At the ωB97M-V/SMD//B3LYP-D4 with no outer waters level, aqueous [GaCl3(OH)]⁻ (tetrahedral, singlet) shows a min. Ga-Cl Wiberg bond order (WBO) of 0.77, a Ga–Cl Wiberg bond index (highest value) of 0.79 and a bond order between gallium and coordinated OH⁻ from Wiberg analysis of 0.67.